| Formula | Symmetry | System | Functional | Remark | Result |
|---|---|---|---|---|---|
| Al8 Co4 Sc1 | Immm | mercury on the aluminum site (next to 5 Al, 4 Co and 1 Sc), 1 out of 16 | r2SCAN+SOC | - | density of states N(E) averaged over approximately E_F ± 0.4 eV 0.653 states/eV per atom |
| B6 Hf1 Sc2 | P6/mmm | neutral vacant boron site, supercell of 27 atoms | WC | - | density of states N(E) averaged over approximately E_F ± 0.4 eV 0.314 states/eV per atom |
| Cs1 In2 K1 Pb2 | P4mm | neutral vacant potassium site, supercell of 24 atoms | r2SCAN | doubtful | density of states N(E) averaged over approximately E_F ± 0.4 eV 0.349 states/eV per atom |
| V | Im-3m | substitutional lead impurity, 1 out of 54 | HSE06 | - | density of states N(E) averaged over approximately E_F ± 0.4 eV 1.057 states/eV per atom |
| Al3 Cu1 La2 | P6₃/mmc | neutral interstitial aluminum, supercell of 36 atoms | HISS | - | density of states N(E) averaged over approximately E_F ± 0.4 eV 0.382 states/eV per atom |
| Au4 Ru1 Sc5 | P4/mmm | - | LAK | - | density of states N(E) averaged over approximately E_F ± 0.4 eV 0.596 states/eV per atom |
| MnW3B8 | Pm | - | r2SCAN | - | density of states N(E) averaged over approximately E_F ± 0.4 eV 0.284 states/eV per atom; spin polarization near the Fermi level 10.94 %; highest spin moment of any atom 3.003 μB; formation energy referenced to the R-3m phases of MnB₂ and WB₂ -10.71 meV atom⁻¹ |
| Ag4 Au1 Pd1 | C2/m | - | PBEsol | - | density of states N(E) averaged over approximately E_F ± 0.4 eV 0.290 states/eV per atom |
| C1 N4 V2 W3 | P3m1 | - | PBEsol | - | density of states N(E) averaged over approximately E_F ± 0.4 eV 0.376 states/eV per atom |
| Ta2CuAl5 | P4/mmm | Mn substituting for Cu, 1 in 4 | r2SCAN+rVV10 | - | density of states N(E) averaged over approximately E_F ± 0.4 eV 0.467 states/eV per atom; spin polarization near the Fermi level 16.42 %; total magnetic moment per cell 2.538 μB; highest spin moment of any atom 3.276 μB |
| In2 La1 Pd9 | P4/mmm | cadmium on the indium site, 1 out of 4 | r2SCAN | - | density of states N(E) averaged over approximately E_F ± 0.4 eV 0.648 states/eV per atom |
| Mg5 Pd1 | P4/mmm | neutral magnesium antisite on the palladium site, supercell of 24 atoms | rMS-RPBEl | - | density of states N(E) averaged over approximately E_F ± 0.4 eV 0.384 states/eV per atom |
| anti-ThCr2Si2-type La₂BiO₂ | - | beryllium on the bismuth site, 1 out of 5 | HSE06 | - | density of states N(E) averaged over approximately E_F ± 0.4 eV 0.062 states/eV per atom |
| famatinite-type Cu₃AsSe₄ | - | cobalt on the arsenic site, 1 out of 4 | r2SCAN | - | density of states N(E) averaged over approximately E_F ± 0.4 eV 0.468 states/eV per atom; spin polarization near the Fermi level 2.41 %; total magnetic moment per cell 1.36 μB; highest spin moment of any atom 2.007 μB |
| Co2Al5 | P63/mmc | - | AM05 | - | density of states N(E) averaged over approximately E_F ± 0.4 eV 0.286 states/eV per atom |
| Rh3 Se8 | R-3 | - | r2SCAN-L | - | density of states N(E) averaged over approximately E_F ± 0.4 eV 0.337 states/eV per atom |